crystal, system, method, remark, Si-Si bond length (min) [angstrom], longest Si–Si bond [angstrom], Si–Br bond length to the adsorbate [angstrom], Si–Ti bond length to the adsorbate [angstrom]
"Si(100)-p(2×2) (clean, buckled dimers)", "surface Si atom (bonded to 3 Si, and to Br and Ti of the adsorbate; 0.6 Å below the adsorbate-free surface's top heavy atom; one of 2 alike) beside reacted TiBr4 (split into Br3Ti (on Si) and Br (on Si)), at a coverage of 0.85/nm²", r2SCAN+rVV10, other products may be lower, 2.32, 2.40, 2.37, 3.10